Computed values

- LiInS2 (Pna21): r²SCAN hole effective mass in the heaviest direction 2.03 mₑ, m*_DOS,h 2.45 mₑ, splitting between the top two valence bands at the VBM 0.01 eV, closest approach in energy of the top valence band to the next lower band around the VBM 0.00 eV